Calculated properties

Calculations on MoFeLaCaO6 [Pc] with r2SCAN+U shifted to the HSE06 gap yield a theoretical absorption onset energy minus bandgap of 0.16 eV, a photon energy at which the direct absorption coefficient reaches 10 μm⁻¹ of 1.59 eV, a 589 nm absorption coefficient due to k-conserving transitions of 15 per μm and a limiting efficiency of a 0.5-micrometre-thick solar cell based on the direct absorption spectrum of 27.6 %. Calculations on PuFrSbO6 [C2/m] with r2SCAN meta-GGA yield an energy above hull (E_hull) of 20 meV atom⁻¹, a volumetric mass density of 7.37 g/cm³ and a formation energy with SOC of -2.202 eV/atom. Calculations on CaMgAu6 intermetallic [Pmm2] with r2SCAN meta-GGA yield a ΔE_f of -0.48 eV/atom. With r2SCAN meta-GGA, we obtain for SrLaAuZn intermetallic [F-43m] a La 5d orbital occupancy per atom of 2.7, a band center ε_5d − E_F of occupied La states of -1.83 eV, a La 4f orbital occupancy per atom of 0.2, a band center ε_4f − E_F of occupied La states of -1.41 eV, an Au 5d orbital occupancy per atom of 9.7 and a band center ε_5d − E_F of occupied Au states of -4.60 eV. Calculations on the barium bismuth oxide Ba3Bi2O8 [R-3m] with r2SCAN shifted to the HSE06 gap yield a refractive index extrapolated to infinite wavelength of 2.00, a high-frequency dielectric constant of 4.00, a real refractive index (589 nm) of 2.09, a long-wavelength birefringence of 0.038, an optical anisotropy Δn (589 nm) of 0.042 and a reciprocal dispersive power of 12. With r2SCAN meta-GGA, we obtain for the cesium rubidium mercury fluoride CsRb2HgF6 [P2_1/c] a total magnetic moment per atom of 0.00 Bohr magnetons per atom. Calculations on the rubidium mercury iron fluoride RbHg2FeF8 [P-1] with HSE06 hybrid DFT yield a maximum absolute local magnetic moment on Fe (atomic-sphere integration) of 4.08 μ_B and a maximum absolute local magnetic moment on F (atomic-sphere integration) of 0.10 μ_B. With r2SCAN meta-GGA, we obtain for the yttrium gallium germanide Y3Ga2Ge2 [C2/m] a compression modulus of 80 GPa. Calculations on Pd3PtAg3 [R-3] with r2SCAN meta-GGA yield a cell volume per atom of 15.9 Å³ per atom. With r2SCAN shifted to the HSE06 gap, we obtain for Ce2PuTaN6 [P21/c] a theoretical absorption onset energy minus bandgap of 0.18 eV, a photon energy at which the direct absorption coefficient reaches 10 μm⁻¹ of 1.85 eV, a 589 nm absorption coefficient due to k-conserving transitions of 24 per μm and a limiting efficiency of a 0.5-micrometre-thick solar cell based on the direct absorption spectrum of 24.4 %. With r2SCAN+U, we obtain for the barium cobalt protactinium oxide Ba2Co2PaO6 [R-3m] a dE_g/dP of -0.6 meV/GPa, a theoretical volumetric deformation potential of the energy gap of 0.05 eV, a theoretical direct-gap volume deformation potential a_V of 0.34 eV, a normalized volume derivative of the magnetic moment, (V/M)(dM/dV) of 0.22 and a modulus of hydrostatic compression of 90.5 GPa. Calculations on La11Ni4Ag9 intermetallic [Cmmm] with r2SCAN meta-GGA yield a ⟨q_Bader⟩(La) of 1.26 e, a ⟨q_Bader⟩(Ni) of -1.05 e and a ⟨q_Bader⟩(Ag) of -1.07 e. With r2SCAN meta-GGA, we obtain for Y2Pt5Ga intermetallic [I4mm] a V_zz(Y) of 5.37 ×10²¹ V/m², an EFG asymmetry (Y) of 0.12, a V_zz(Ga) of 4.12 ×10²¹ V/m², an EFG asymmetry (Ga) of 0.00, a Ga quadrupolar coupling constant C_Q (absolute value) of 17.0 MHz and a highest ν_NQR(Ga) of 8.52 MHz. Calculations on ThRu4B4 [I41/acd] with r2SCAN meta-GGA yield a compression modulus of 265 GPa. Calculations on SrCaAu2 [Amm2] with r2SCAN meta-GGA yield an unscreened Drude ħω_p of 4.40 eV, an unscreened plasma energy (minimum over polarisation directions) of 3.87 eV, a lowest plasmon energy ħω_pl of 2.33 eV, an energy width of the transparent range above the plasmon of 0.00 eV, a plasmonic FOM (−Re ε/Im ε) at 633 nm of 0.80 and a solar absorptivity of the opaque material of 41 %. Calculations on C14H12CdN6O2S2 [P21/c] with r2SCAN+rVV10 shifted to the HSE06 gap yield a photon energy at which the direct absorption coefficient reaches 1 μm⁻¹ of 3.51 eV, a theoretical absorption onset energy minus bandgap of 0.10 eV, a photon energy at which the direct absorption coefficient reaches 10 μm⁻¹ of 4.90 eV, a 589 nm absorption coefficient due to k-conserving transitions of 0.00 per μm and a limiting efficiency of a 0.5-micrometre-thick solar cell based on the direct absorption spectrum of 1.2 %.